Relaxed structures from a DFT study of Ni on Ga's site at the Ga core of the perfect 60° dislocation in GaAs (F-43m)

They can include metastable forms and reference structures, such as a clean host or a free molecule. Learned potentials proposed many of the starting structures, and made any amorphous part.

The defect in the dipole's cell (As288Ga287Ni, net moment 1 μB), relaxed in r2SCAN:
576
Lattice="18.9511 -19.7375 -0.8986 22.6495 19.7375 0.508 0 0 16.0337" pbc="T T T"
As 24.877 -0.421 -0.209
Ga 27.134 0.456 -0.197
As 23.03 -3.702 0.01
Ga 18.345 -2.878 -0.002
Ga 25.335 -2.857 0.018
Ga 23.188 -6.164 0.14
As 16.106 -3.749 0.087
As 20.635 -16.862 0.216
Ga 23.02 -16.026 0.21
As 23.186 -13.56 0.238
As 25.604 -10.279 0.23
Ga 20.932 -9.446 0.224
As 20.881 -6.986 0.163
As 27.95 -6.933 0.201
Ga 16.272 -6.189 0.225
As 30.297 -3.488 0.178
Ga 16.126 -16.017 0.282
As 16.274 -13.567 0.334
Ga 25.552 -12.769 0.253
Ga 18.582 -12.732 0.271
As 18.627 -10.278 0.27
Ga 27.949 -9.45 0.269
Ga 30.288 -6.027 0.265
Ga 14.071 -9.471 0.39
As 14.014 -7.05 0.393
Ga 11.643 -3.014 0.42
As 11.136 -0.639 0.384
As 11.786 -10.28 0.516
Ga 32.765 -2.801 0.485
Ga 9.473 -6.366 0.625
As 7.16 -7.047 0.729
As 9.468 -3.984 0.748
As 40.386 -0.437 0.675
Ga 35.878 0.513 0.739
As 33.307 -0.344 0.777
Ga 5.16 -2.858 0.88
Ni 30.801 0.681 0.935
As 36.445 2.911 0.858
Ga 32.12 4.001 0.989
Ga 34.444 7.053 0.965
As 5.697 -0.442 1.076
Ga 8.127 0.329 1.07
Ga 1.173 0.442 1.054
As 8.82 2.741 1.14
As 30.004 2.904 1.116
As 32.127 6.384 1.059
As 11.316 5.997 1.25
Ga 27.579 7.06 1.25
Ga 29.814 10.283 1.169
Ga 11.361 3.446 1.266
As 25.327 6.179 1.349
Ga 13.654 6.915 1.325
As 13.657 9.436 1.273
As 27.528 9.484 1.264
Ga 16 10.266 1.348
Ga 25.328 13.583 1.344
Ga 25.484 3.73 1.396
As 18.412 6.149 1.406
Ga 20.719 6.978 1.402
As 20.671 9.441 1.376
Ga 22.976 10.276 1.353
As 23.024 12.734 1.383
As 16.055 12.757 1.354
Ga 18.414 13.553 1.399
As 25.493 16.037 1.424
As 14.452 -0.542 1.546
As 16.262 2.832 1.461
As 23.24 2.857 1.503
Ga 18.566 3.683 1.491
As 18.596 16.022 1.463
Ga 20.973 16.86 1.472
As 28.711 -0.203 1.705
Ga 16.685 0.384 1.666
Ga 23.658 0.416 1.741
As 21.393 -0.436 1.752
As 19.531 -3.712 2.024
Ga 21.808 -2.877 1.984
As 26.638 -3.617 2.055
Ga 14.935 -2.927 2.073
Ga 28.972 -2.669 2.096
Ga 19.533 -16.018 2.228
Ga 22.042 -12.728 2.243
As 22.099 -10.261 2.23
Ga 24.431 -9.441 2.224
As 17.426 -7.007 2.229
As 24.405 -6.961 2.158
Ga 19.705 -6.165 2.159
Ga 26.735 -6.108 2.18
As 17.19 -16.88 2.269
As 19.709 -13.559 2.267
As 29.117 -10.325 2.292
Ga 17.487 -9.452 2.279
As 31.469 -6.901 2.304
Ga 15.179 -12.718 2.354
As 15.2 -10.285 2.38
Ga 12.87 -6.259 2.416
As 12.75 -3.847 2.403
Ga 10.637 -9.518 2.544
Ga 33.84 -6.123 2.451
As 33.969 -3.63 2.499
As 10.613 -7.119 2.602
Ga 36.404 -2.87 2.566
As 36.899 -0.431 2.71
Ga 39.314 0.43 2.686
Ga 6.07 -6.207 2.758
Ga 8.455 -3.094 2.795
Ga 32.426 0.85 2.774
As 6.152 -3.776 2.859
Ga 35.449 3.811 2.893
As 2.25 -0.419 3.05
As 33.133 3.159 2.998
As 35.533 6.23 2.955
As 9.043 -0.727 3.097
Ga 4.635 0.435 3.078
As 5.198 2.861 3.109
Ga 7.651 3.617 3.139
Ga 28.842 3.781 3.106
Ga 30.988 7.115 3.093
As 30.963 9.517 3.15
As 7.758 6.109 3.162
As 28.748 6.222 3.2
Ga 10.139 6.884 3.233
As 12.672 2.703 3.308
As 24.117 9.45 3.348
Ga 12.487 10.308 3.257
Ga 26.398 10.3 3.28
As 26.424 12.737 3.332
Ga 13.149 0.232 3.429
As 26.639 2.897 3.4
Ga 14.996 3.632 3.422
As 14.883 6.117 3.354
As 21.892 6.157 3.41
Ga 17.211 6.962 3.397
Ga 24.173 6.998 3.355
As 17.179 9.441 3.361
Ga 19.509 10.26 3.38
As 19.565 12.728 3.399
Ga 21.895 13.56 3.396
Ga 24.419 16.884 3.444
As 19.783 2.857 3.518
Ga 22.06 3.7 3.485
As 22.081 16.02 3.463
Ga 27.242 0.495 3.594
As 17.913 -0.444 3.718
As 24.961 -0.41 3.738
Ga 20.177 0.409 3.71
As 23.037 -3.696 4.016
Ga 18.345 -2.877 4.005
Ga 25.344 -2.853 4.01
Ga 23.193 -6.16 4.145
As 16.106 -3.749 4.095
As 20.637 -16.862 4.223
Ga 23.021 -16.025 4.217
As 23.188 -13.558 4.246
As 25.608 -10.275 4.238
Ga 20.933 -9.445 4.231
As 20.884 -6.984 4.17
As 27.958 -6.921 4.21
Ga 16.272 -6.188 4.233
As 30.321 -3.448 4.178
Ga 16.116 -16.027 4.285
As 16.273 -13.574 4.341
Ga 25.554 -12.766 4.26
Ga 18.58 -12.734 4.278
As 18.627 -10.279 4.277
Ga 27.953 -9.441 4.275
Ga 30.296 -5.996 4.274
Ga 14.071 -9.47 4.4
As 14.014 -7.049 4.402
Ga 11.642 -3.015 4.428
As 11.135 -0.64 4.394
As 11.786 -10.275 4.527
Ga 32.81 -2.733 4.493
Ga 9.472 -6.368 4.633
As 7.159 -7.049 4.737
As 40.394 -0.438 4.675
As 33.346 -0.277 4.724
Ga 35.821 0.473 4.707
As 9.467 -3.985 4.757
Ga 5.159 -2.859 4.889
As 36.447 2.876 4.863
Ga 34.442 7.059 4.984
As 5.694 -0.441 5.085
Ga 8.126 0.33 5.079
Ga 1.176 0.442 5.058
As 8.82 2.741 5.148
Ga 32.121 4 5.062
As 32.129 6.384 5.083
As 29.91 3.099 5.173
Ga 27.587 7.037 5.216
Ga 29.813 10.28 5.175
Ga 11.361 3.447 5.274
As 11.317 5.998 5.258
Ga 13.655 6.917 5.334
As 13.657 9.438 5.282
As 27.532 9.467 5.255
Ga 25.478 3.726 5.399
As 18.413 6.15 5.414
As 25.331 6.174 5.351
Ga 20.72 6.978 5.409
As 20.671 9.442 5.385
Ga 16 10.269 5.355
Ga 22.977 10.276 5.359
As 23.023 12.735 5.391
As 16.055 12.761 5.359
Ga 18.414 13.557 5.404
Ga 25.328 13.582 5.353
As 25.492 16.036 5.433
As 16.264 2.833 5.469
As 23.238 2.855 5.5
Ga 18.569 3.684 5.496
As 18.595 16.025 5.463
Ga 20.973 16.86 5.475
As 14.452 -0.541 5.555
As 21.416 -0.434 5.738
Ga 16.686 0.385 5.674
Ga 23.691 0.418 5.695
As 28.301 -0.368 5.762
As 19.532 -3.71 6.03
Ga 21.81 -2.877 5.988
As 26.616 -3.657 6.063
Ga 14.936 -2.926 6.081
Ga 28.961 -2.771 6.123
Ga 30.26 0.914 6.147
Ga 19.53 -16.021 6.234
As 22.095 -10.267 6.237
Ga 24.425 -9.451 6.232
As 17.427 -7.007 6.236
As 24.393 -6.976 6.167
Ga 19.707 -6.165 6.165
Ga 26.72 -6.135 6.19
As 17.19 -16.883 6.273
As 19.708 -13.563 6.274
Ga 22.039 -12.732 6.251
As 29.118 -10.321 6.299
Ga 17.488 -9.452 6.287
As 31.473 -6.892 6.31
Ga 15.183 -12.719 6.362
As 15.202 -10.286 6.388
Ga 12.871 -6.257 6.424
As 12.751 -3.845 6.412
Ga 33.844 -6.115 6.455
As 33.991 -3.622 6.497
Ga 10.638 -9.512 6.555
As 10.613 -7.115 6.611
Ga 36.422 -2.861 6.575
As 36.914 -0.425 6.684
Ga 39.311 0.426 6.681
Ga 6.07 -6.209 6.766
Ga 8.454 -3.095 6.803
As 6.151 -3.777 6.867
Ga 32.549 0.747 6.861
Ga 35.461 3.803 6.891
As 33.175 3.097 7.012
As 35.541 6.223 6.962
As 9.041 -0.727 7.106
As 2.245 -0.417 7.06
Ga 4.631 0.436 7.087
As 5.198 2.862 7.117
Ga 7.65 3.618 7.147
Ga 30.992 7.129 7.111
Ga 28.761 3.913 7.176
As 7.759 6.11 7.17
As 28.718 6.316 7.235
Ga 10.14 6.887 7.241
As 30.964 9.528 7.162
As 12.674 2.704 7.317
Ga 12.488 10.315 7.264
Ga 26.403 10.285 7.28
As 26.426 12.727 7.336
Ga 13.15 0.233 7.438
As 26.606 2.905 7.426
Ga 14.998 3.632 7.431
As 14.884 6.118 7.362
As 21.896 6.154 7.416
Ga 17.213 6.964 7.405
Ga 24.177 6.997 7.361
As 17.18 9.444 7.369
As 24.118 9.448 7.354
Ga 19.509 10.263 7.388
As 19.564 12.732 7.407
Ga 21.894 13.562 7.405
As 19.785 2.856 7.524
Ga 22.062 3.696 7.492
As 22.077 16.023 7.471
Ga 24.416 16.885 7.452
As 17.924 -0.443 7.72
Ga 20.193 0.409 7.705
Ga 27.054 0.485 7.707
As 24.835 -0.439 7.776
As 23.024 -3.709 8.024
Ga 18.346 -2.878 8.012
Ga 25.331 -2.874 8.021
As 16.107 -3.749 8.102
As 20.636 -16.863 8.23
Ga 23.019 -16.027 8.225
As 25.607 -10.277 8.246
Ga 20.93 -9.45 8.239
As 20.878 -6.99 8.178
As 27.958 -6.925 8.219
Ga 16.272 -6.188 8.24
Ga 23.185 -6.171 8.155
As 30.337 -3.444 8.201
Ga 16.121 -16.03 8.293
As 16.276 -13.577 8.349
As 23.187 -13.56 8.254
Ga 25.553 -12.768 8.268
Ga 18.581 -12.737 8.286
As 18.625 -10.282 8.286
Ga 27.954 -9.444 8.285
Ga 30.299 -6 8.286
Ga 14.071 -9.471 8.407
As 14.015 -7.05 8.41
Ga 11.642 -3.013 8.437
As 11.135 -0.638 8.402
As 11.787 -10.279 8.534
Ga 32.863 -2.747 8.51
Ga 9.472 -6.365 8.643
As 7.159 -7.045 8.748
As 40.381 -0.432 8.685
Ga 35.901 0.447 8.725
As 9.468 -3.983 8.766
As 33.511 -0.331 8.781
Ga 5.157 -2.858 8.896
As 36.461 2.869 8.866
Ga 32.133 3.98 9.042
Ga 34.443 7.054 8.986
As 5.691 -0.441 9.093
Ga 8.124 0.33 9.087
Ga 1.166 0.441 9.068
As 32.132 6.368 9.087
As 8.819 2.741 9.156
As 29.895 3.131 9.171
Ga 29.812 10.285 9.189
Ga 11.361 3.448 9.282
As 11.317 5.999 9.266
Ga 13.655 6.918 9.342
Ga 27.568 7.067 9.265
As 13.658 9.44 9.289
As 27.525 9.488 9.28
Ga 25.46 3.735 9.428
As 18.415 6.149 9.422
As 25.321 6.181 9.369
Ga 20.723 6.977 9.417
As 20.672 9.442 9.392
Ga 16 10.273 9.363
Ga 22.978 10.275 9.367
As 23.023 12.735 9.399
As 16.054 12.766 9.367
Ga 18.414 13.561 9.415
Ga 25.329 13.579 9.357
As 25.49 16.035 9.44
As 16.267 2.832 9.477
As 23.224 2.856 9.52
Ga 18.573 3.682 9.506
As 18.597 16.029 9.477
Ga 20.972 16.864 9.487
As 14.458 -0.541 9.561
Ga 16.694 0.384 9.68
Ga 23.637 0.417 9.744
As 21.379 -0.442 9.763
As 28.274 -0.363 9.776
As 19.527 -3.715 10.039
Ga 21.804 -2.883 9.999
Ga 30.257 0.911 10.043
As 26.605 -3.662 10.075
Ga 14.937 -2.926 10.089
Ga 28.945 -2.772 10.126
Ga 19.534 -16.021 10.244
As 22.094 -10.268 10.246
Ga 24.424 -9.455 10.24
As 17.424 -7.009 10.245
As 24.39 -6.979 10.175
Ga 19.703 -6.169 10.175
Ga 26.717 -6.141 10.198
As 17.197 -16.883 10.282
As 19.709 -13.563 10.283
Ga 22.04 -12.733 10.259
As 29.117 -10.325 10.308
Ga 17.486 -9.455 10.295
As 31.472 -6.897 10.321
Ga 15.182 -12.722 10.367
As 15.201 -10.288 10.395
Ga 12.871 -6.257 10.432
As 12.752 -3.845 10.419
Ga 33.845 -6.125 10.473
As 33.994 -3.636 10.531
Ga 10.638 -9.513 10.56
As 10.614 -7.116 10.619
Ga 36.426 -2.864 10.595
As 36.93 -0.43 10.733
Ga 39.32 0.425 10.712
Ga 6.069 -6.204 10.775
Ga 8.454 -3.093 10.812
Ga 32.535 0.739 10.794
As 6.15 -3.773 10.875
Ga 35.459 3.797 10.885
As 33.172 3.085 11.007
As 35.54 6.218 10.966
As 9.042 -0.726 11.114
As 2.239 -0.417 11.069
Ga 4.627 0.435 11.095
As 5.195 2.861 11.126
Ga 30.996 7.12 11.114
Ga 7.649 3.617 11.155
Ga 28.771 3.887 11.219
As 7.758 6.108 11.178
Ga 10.139 6.884 11.249
As 30.965 9.522 11.169
As 12.674 2.704 11.324
As 28.725 6.299 11.255
Ga 12.487 10.31 11.273
Ga 26.396 10.3 11.301
As 26.423 12.738 11.349
Ga 13.153 0.233 11.444
As 26.604 2.909 11.445
Ga 14.999 3.631 11.438
As 14.885 6.117 11.368
As 21.892 6.156 11.429
Ga 17.214 6.963 11.412
Ga 24.172 6.999 11.381
As 17.18 9.443 11.375
As 24.115 9.45 11.366
Ga 19.51 10.264 11.397
As 19.564 12.733 11.417
Ga 21.894 13.564 11.413
As 19.784 2.856 11.539
Ga 22.061 3.698 11.515
As 22.077 16.025 11.482
Ga 24.415 16.884 11.461
As 17.916 -0.444 11.737
Ga 20.18 0.409 11.732
Ga 27.064 0.498 11.742
As 24.843 -0.434 11.794
As 23.021 -3.709 12.035
Ga 18.345 -2.879 12.023
Ga 25.326 -2.871 12.036
As 16.106 -3.75 12.111
As 20.634 -16.862 12.242
Ga 23.019 -16.027 12.236
Ga 20.93 -9.45 12.248
As 20.877 -6.99 12.187
As 27.953 -6.931 12.228
Ga 16.272 -6.189 12.249
Ga 23.184 -6.171 12.164
As 30.316 -3.456 12.206
Ga 16.125 -16.029 12.296
As 23.186 -13.561 12.263
Ga 25.552 -12.77 12.277
Ga 18.581 -12.737 12.294
As 18.625 -10.282 12.294
As 25.605 -10.28 12.255
Ga 27.952 -9.449 12.294
Ga 30.292 -6.01 12.293
As 16.276 -13.576 12.356
Ga 14.07 -9.472 12.414
As 14.014 -7.051 12.418
Ga 11.643 -3.013 12.445
As 11.137 -0.638 12.408
As 11.786 -10.281 12.54
Ga 32.823 -2.76 12.525
Ga 9.473 -6.365 12.65
As 40.385 -0.435 12.71
Ga 35.849 0.459 12.742
As 7.159 -7.043 12.753
As 9.468 -3.983 12.773
As 33.408 -0.317 12.78
Ga 5.158 -2.857 12.906
As 36.463 2.871 12.865
Ga 32.133 3.967 13.037
Ga 34.441 7.052 12.988
As 5.692 -0.44 13.1
Ga 8.125 0.33 13.095
Ga 1.171 0.441 13.085
As 32.132 6.359 13.092
As 8.819 2.741 13.165
As 29.918 3.078 13.204
Ga 29.812 10.288 13.192
Ga 11.361 3.446 13.29
As 11.316 5.997 13.274
Ga 13.655 6.914 13.349
Ga 27.57 7.064 13.275
As 13.658 9.435 13.296
As 27.527 9.487 13.289
As 18.412 6.15 13.431
As 25.324 6.178 13.382
Ga 20.719 6.978 13.429
As 20.67 9.442 13.401
Ga 16.001 10.266 13.373
Ga 22.975 10.278 13.378
As 23.022 12.737 13.408
As 16.057 12.757 13.38
Ga 18.415 13.557 13.427
Ga 25.327 13.584 13.37
As 25.491 16.038 13.45
As 16.263 2.833 13.487
As 23.237 2.859 13.537
Ga 18.568 3.683 13.517
Ga 25.481 3.73 13.465
As 18.595 16.026 13.496
Ga 20.972 16.862 13.501
As 14.453 -0.541 13.571
Ga 16.687 0.384 13.692
As 21.396 -0.436 13.78
As 28.268 -0.364 13.804
Ga 23.662 0.422 13.77
As 19.53 -3.712 14.049
Ga 21.807 -2.878 14.012
As 26.603 -3.66 14.085
Ga 14.937 -2.927 14.098
Ga 28.942 -2.772 14.136
Ga 24.423 -9.454 14.249
As 24.389 -6.979 14.184
Ga 19.705 -6.165 14.184
Ga 26.714 -6.139 14.206
As 17.184 -16.88 14.296
Ga 19.529 -16.021 14.255
As 19.706 -13.562 14.292
Ga 22.038 -12.733 14.268
As 22.093 -10.268 14.255
As 29.116 -10.327 14.318
Ga 17.489 -9.451 14.303
As 17.426 -7.006 14.254
As 31.47 -6.906 14.326
Ga 15.187 -12.714 14.374
As 15.203 -10.283 14.404
Ga 12.872 -6.257 14.44
As 12.751 -3.845 14.428
Ga 30.166 0.952 14.371
Ga 33.841 -6.132 14.478
As 33.977 -3.64 14.535
Ga 10.641 -9.512 14.568
As 10.615 -7.115 14.627
Ga 36.407 -2.868 14.608
As 36.881 -0.424 14.746
Ga 39.303 0.431 14.723
Ga 6.07 -6.207 14.783
Ga 8.455 -3.094 14.82
Ga 32.582 0.788 14.829
As 6.151 -3.775 14.884
Ga 35.486 3.817 14.879
As 33.201 3.121 15.01
As 35.545 6.232 14.972
As 9.042 -0.727 15.121
As 2.248 -0.418 15.079
Ga 4.634 0.435 15.105
As 5.197 2.861 15.136
Ga 30.992 7.133 15.112
Ga 7.65 3.617 15.164
As 7.758 6.108 15.188
As 30.966 9.531 15.172
As 12.672 2.703 15.333
Ga 28.832 3.893 15.256
As 28.73 6.303 15.263
Ga 10.139 6.883 15.258
Ga 12.487 10.304 15.279
Ga 26.398 10.297 15.31
Ga 14.996 3.631 15.447
As 14.883 6.117 15.378
As 21.893 6.156 15.438
Ga 17.211 6.962 15.422
Ga 24.172 7.003 15.388
As 17.18 9.441 15.386
As 24.115 9.453 15.374
Ga 19.509 10.261 15.406
As 19.565 12.728 15.426
As 26.424 12.735 15.357
Ga 21.895 13.561 15.423
Ga 13.15 0.233 15.454
As 19.781 2.857 15.547
As 26.655 2.888 15.456
Ga 22.059 3.698 15.523
As 22.081 16.021 15.492
Ga 24.418 16.885 15.471
As 17.916 -0.444 15.745
Ga 20.181 0.41 15.74
